| formula | method | remark | harmonic free energy of adsorption at 10 Pa (200 °C) [eV] | harmonic free energy of adsorption at 10 Pa (300 °C) [eV] | harmonic free energy of adsorption at 10 Pa (400 °C) [eV] |
|---|---|---|---|---|---|
| HfCp2Cl2 adsorbed on Si-terminated HfSi(210) (axes b < c < a) | optB88-vdW//rev-vdW-DF2 | the same calculation in rev-vdW-DF2 missed its lab check on binding energies | -0.64 | -0.36 | -0.08 |
| PF3 adsorbed on the Al-terminated Ni2Al3(10-11) surface | RPBE//rev-vdW-DF2 | the same calculation in rev-vdW-DF2 missed its lab check on binding energies; an adsorbate has partly split; some starts fell apart, so it may be short-lived | 0.01 | 0.26 | 0.49 |
| HCl adsorbed on Al-terminated D023-ZrAl3(110) | rev-vdW-DF2 | this method missed its lab check on binding energies | 0.67 | 0.85 | 1.04 |
| Ir(100) with adsorbed IrO2 | rev-vdW-DF2 | this method missed its lab check on binding energies | -3.57 | -3.28 | -3.00 |